{"formula": "Bi3SbP4S4", "sg": "P1", "xc": "optB88-vdW", "volume [Å³ per atom]": 28.0}
{"formula": "Cu2ZnSnSeTe3", "sg": "Cm", "xc": "PBEsol", "volume [Å³ per atom]": 26.6}
{"formula": "Ti2AuB2", "sg": "Cmmm", "xc": "PET-OMAD-S (machine-learned potential)", "volume [Å³ per atom]": 11.5}
{"formula": "Ba2MgPd", "sg": "R3m", "xc": "MACE-MPA-0 (machine-learned potential)", "volume [Å³ per atom]": 41.2}